Computed values

The 119Sn Mössbauer parameters of Sn3Se2S2 in C2/m was studied in r²SCAN+rVV10, where its mean IS (vs. CaSnO3 or SnO2) equals 2.74 mm/s.

The 119Sn Mössbauer spectrum of Cs3LiSn4 in Cmcm was studied in r2SCAN, where its mean IS (vs. CaSnO3 or SnO2) equals 2.31 mm/s.

Within r2SCAN, the 119Sn Mössbauer parameters of Mn3Sn2 in R-3m is found to have a mean IS (vs. CaSnO3 or SnO2) of 1.88 mm/s.

Within r²SCAN+rVV10, the 119Sn Mössbauer parameters of C10H18O4Sn2 in P-1 is found to have a mean IS (vs. CaSnO3 or SnO2) of 1.39 mm/s.

The 119Sn Mössbauer parameters of Ca2NiSn2 in C2/m was studied in r2SCAN, where its mean IS (vs. CaSnO3 or SnO2) equals 1.92 mm/s.

The 119Sn Mössbauer parameters of In8Sn3 in C2/m was studied in r2SCAN, where its mean IS (vs. CaSnO3 or SnO2) equals 2.81 mm/s.

Within r2SCAN, the 119Sn Mössbauer parameters of Mg3Sn5 in Cmmm is found to have a mean IS (vs. CaSnO3 or SnO2) of 2.56 mm/s.

The 119Sn Mössbauer parameters of La2Sc4Sn3O2 in I4/mmm was studied in r2SCAN, where its mean IS (vs. CaSnO3 or SnO2) equals 1.81 mm/s.

The 119Sn Mössbauer parameters of Ba2Rh3AgSn4 in P-4m2 was studied in r2SCAN, where its mean IS (vs. CaSnO3 or SnO2) equals 1.88 mm/s.

The 119Sn Mössbauer parameters of BaPdSn3 in I4mm was studied in r2SCAN, where its mean IS (vs. CaSnO3 or SnO2) equals 2.23 mm/s.

Within r2SCAN, the 119Sn Mössbauer parameters of LaY2Sn7 in Cmmm is found to have a mean IS (vs. CaSnO3 or SnO2) of 2.29 mm/s.

Within r2SCAN, the 119Sn Mössbauer spectrum of YRh2Sn4 in Pnma is found to have a mean IS (vs. CaSnO3 or SnO2) of 1.81 mm/s.